First-principles data

[r2SCAN] In3NAs2 in P3m1, +1% biaxial strain in the (10-10) plane: c lattice constant = 10.17 angstrom, theoretical density = 5.835 g cm⁻³, avg. NN distance r_NN = 2.407 angstrom, shortest center-to-vertex distance in the In coordination polyhedron = 2.170 angstrom, longest In–X distance (X = first-shell neighbor) = 2.662 angstrom, strain along the (10-10) plane normal = -0.974 %
[rVV10] SiSH2 in Cm (remark: doubtful): c lattice constant = 7.560 angstrom